* second transition state in the aqueous cleavage of the Si-O bond of Si(OH)F2-OSi(OH)3 (a cluster model of SiO2) by F⁻ with NH4⁺, 3 further explicit waters, etchant at 1 mol/L, its parts already together, associative path; at this point: Si-O forms: ωB97M-V/SMD//B3LYP-D4 Wiberg bond order between the central Si and the leaving O 0.63, q_IAO(central Si) 1.97 e, q_IAO(leaving O) -1.04 e, Si-O Wiberg bond order (forming bond) 0.12
* the second transition state in the aqueous cleavage of the Si-O bond of Si(CH3)(OH)2-OSi(OH)3 (a cluster model of a low-k organosilicate) by HO2⁻ (keeping its O-O bond), 3 further explicit waters, etchant at 1 mol/L, associative path; at this point: Si-O breaks and H transfer: ωB97M-V/SMD//B3LYP-D4 Wiberg bond order between the central Si and the leaving O 0.21, q_IAO(central Si) 1.78 e, q_IAO(leaving O) -1.05 e